We ran r2SCAN meta-GGA on Sr₂HCl₂F in P4̄m2, No. 115 and found that its nearest neighbours (Sr–F) is 2.49 Å, its nearest neighbours (Sr–H) is 2.49 Å and its nearest neighbours (Sr–Cl) is 3.10 Å.
We ran r2SCAN meta-GGA on Ba₂SeO₅ in I4mm, No. 107 and found that its nearest neighbours (Se–O) is 1.67 Å and its nearest neighbours (Ba–O) is 2.74 Å.
When BaCaAg2P2 in P-3m1 is calculated with r2SCAN meta-GGA, the nearest neighbours (Ag–P) is 2.55 Å, the nearest neighbours (Ca–Ag) is 3.12 Å and the nearest neighbours (Ba–P) is 3.40 Å.
We ran r2SCAN meta-GGA on NiZnGe in F4̄3m, No. 216 and found that its nearest neighbours (Ni–Ge) is 2.42 Å and its nearest neighbours (Ni–Zn) is 2.42 Å.
We ran r2SCAN meta-GGA on MgWB4 in Immm and found that its nearest neighbours (B–B) is 1.71 Å, its nearest neighbours (Mg–B) is 2.38 Å and its nearest neighbours (W–B) is 2.41 Å.
We ran r²SCAN+rVV10 on Ba6PN2I3 in C2/m and found that its nearest neighbours (Ba–N) is 2.81 Å, its nearest neighbours (Ba–P) is 3.13 Å and its nearest neighbours (Ba–I) is 3.50 Å.
We ran r2SCAN meta-GGA on Sc₂IrCuAl₄ in Amm2, No. 38 and found that its nearest neighbours (Cu–Al) is 2.48 Å, its nearest neighbours (Ir–Al) is 2.51 Å, its nearest neighbours (Sc–Cu) is 2.71 Å and its nearest neighbours (Sc–Ir) is 2.73 Å.
When DyMoB₄ in Pbam, No. 55 is calculated with r2SCAN meta-GGA, the nearest neighbours (B–B) is 1.76 Å, the nearest neighbours (Mo–B) is 2.36 Å and the nearest neighbours (Dy–B) is 2.67 Å.